Simulation summary

crystal, space group, system, method, result
CaRuPb2O6, R-3, "R-3-ordered, unlike-pair fraction 57%", PBEsol+DMFT, largest persistent d-electron local moment in the paramagnet 1.275 μ_B; largest instantaneous d-shell moment m_inst 2.040 μ_B
MgZr3As, Pm-3m, -, DFT-r2SCAN, density of states within about 0.2 eV of the Fermi energy 0.703 states/eV per atom; G_H 41.95 GPa; Young's modulus (Voigt–Reuss–Hill average) 109.1 GPa; C11 226.1 GPa; C12 23.52 GPa; C44 21.02 GPa
TaFeAgO6, P312, -, DFT-PBEsol, heat of formation -1.51 eV/atom
Cu2CdSnS2Se2, P1, -, DFT-r2SCAN, cell volume per atom 22.8 Å³/atom